Crystal & System & Theory & Remark & Initial-state ΔBE(O 1s) vs. the O mean in the defect-free film [eV] & Initial-state chemical shift of the O 1s XPS binding energy from the same atom's defect-free value [eV] \\
\hline
amorphous InGaZnO$_{4}$ (a-InGaZnO$_{4}$) & O atom (bonded to 2 Ga and 1 Zn; 3.94 Å from the defect) at an O vacancy holding one H (charge +1; as H on metal; the missing O was bonded to 2 In and 1 Ga; nearest metals Ga at 1.8 Å, In at 2.2 Å, In at 3.0 Å, Ga at 3.7 Å and Ga at 3.7 Å) & r2SCAN & not checked against measurements; a learned potential made the glass; without the cell's charged background, about 0.2 eV higher per unit of positive charge; with the core hole its sign may differ & -0.16 & 0.08 \\